DFT results

* NiInSn in Ima2: r2SCAN meta-GGA (remark: doubtful: the cell and its end members may not have kept one structure) enthalpy of mixing ΔH_mix from the I4/mcm end members NiIn2 and NiSn2 -25.63 meV per atom